First-principles data

## Li2BaNb2O7 [I4/mmm]
r2SCAN results
hole effective mass mh* harmonically averaged over directions: 1.559 m0

## InGaAl4Bi4P2 [Cm]
r2SCAN results
V/N: 28.6 Å³/atom